Simulation summary

## an isolated pair of neutral Cr atoms, lowest electronic state found, spin-unrestricted
scalar-relativistic r²SCAN results
N_α − N_β at R = 0.2 Å: 4
N_α − N_β at R = 0.25 Å: 0.00
N_α − N_β at R = 0.3 Å: 0.00
N_α − N_β at R = 0.35 Å: 0.00
N_α − N_β at R = 0.4 Å: 2
N_α − N_β at R = 0.45 Å: 2

## H_i defect in amorphous Ga-Zn oxide, cation ratio Ga:Zn = 2:1, charge +1, H bonded to an O whose Zn neighbours lie at 1.91, 1.95, 2.07 Å, next O at 1.59 Å from the H
DFT-r2SCAN results
remark: a learned potential made the glass; this method's wavenumbers just missed their lab check
harmonic O–H stretch wavenumber: 2752 cm⁻¹
length of the O–H bond: 1.017 Å
Bader atomic charge of H: 0.63 e

## tetragonal HfSiO₄ (I4₁/amd, #141), Hf monovacancy, spin magnetic moments of 2 and 1 μB in charge states +2 and +1, respectively, metastable in charge state +1
HISS results
configuration-coordinate difference ΔQ between the q = +2 and q = +1 equilibrium geometries: 2.68 amu^½ Å
largest single-atom relaxation between charge states +2 and +1: 0.17 Å

## reaction Ru(chd)(CO)* → Ru(CO)* + chd* on Ru(0001), chd: 1,3-cyclohexadiene
r²SCAN+rVV10//rev-vdW-DF2 results
remark: this method puts whole depositions too far uphill
reaction energy for separately adsorbed reactants and products: 0.14 eV

## an intermediate of the gas-phase ligand exchange MoO2F2 + BH3 → MoH(O)2F + BH2F, singlet, whose only reacting bonds are the old Mo-F and the new Mo-H, off the path
ωB97X-D3(BJ) results
separation of the boron and fluorine atoms between which the reaction forms a bond: 3.91 Å
bond order (Mayer) of the B–F bond formed on going from reactants to products: 0.00

## cubic Mo (Im-3m, #229), unsupported (110) film with a thickness of 1.78 nm, made, slab of 8 atomic layers, ordered F adlayer (7.1 atoms/nm²) on the top surface, 300 K, transport along [1-1-1]
PBEsol on rescaled r²SCAN geometries results
remark: not checked against measurements
width-normalized ballistic conductance at ΔE_F = -0.2 eV: 24.7 G₀/nm
width-normalized ballistic conductance at ΔE_F = -0.1 eV: 24.9 G₀/nm
width-normalized ballistic conductance at ΔE_F = +0.1 eV: 25.0 G₀/nm
width-normalized ballistic conductance at ΔE_F = +0.2 eV: 26.8 G₀/nm

## rutile-structured TiO₂ with 2 aluminum substituted for titanium and 1 missing oxygen atom per 8 formula units, most stable configuration found, (110)-oriented film, -2% in-plane biaxial strain, Cm symmetry
DFT-PBEsol results
remark: not checked against measurements
ΔE_strain relative to the unstrained structure: 38.8 meV per formula unit
avg. in-plane stress (tensile +, compressive −): -10.4 GPa

## B-substituted wurtzite GaN (4.17% cation-site substitution), film orientation (0001), -3% biaxial strain, Ga₄₆B₂N₄₈ simulation cell, one quasi-random structure
r²SCAN+rVV10 results
remark: not checked against measurements
open-circuit longitudinal sound velocity along the c axis: 8.68 km s⁻¹